Calculated properties

Calculations on tungstenite (WS₂) (P6₃/mmc) with r2SCAN+D4 yield a density of 7.53 g/cm³ and an energy above competing phases of -921 meV/atom. Experiment gives it a density of 7.5 g/cm³ (hexagonal, 298 K).